Calculated properties

* SiO$_{2}$/Si(001) stack (structure 3), Si atom (bonded to 2 O at 1.65 to 1.66 Å and 2 Si at 2.32 to 2.35 Å; 0.7 Å from the defect's centre; 0.9 Å into the Si from the interface) at a regular Si-Si bond with added H (charge -1; 0.5 Å into the Si from the interface) in a stack: PBEsol ΔSCF on HSE06 geometries (remark: atoms' shifts narrowly missed their lab check; one small model of the interface; the passivant doesn't stay bonded at the defect; the named bond stays whole, and another breaks; the frozen core made Si's shifts 12% too large in test molecules) defect-induced shift in the Si 2p binding energy of the same atom -0.31 eV, initial-state part of the defect-induced Si 2p BE shift (same atom, with vs. without the defect) -0.29 eV, Si 2p chemical shift due to final-state effects, relative to the same atom in the defect-free system -0.02 eV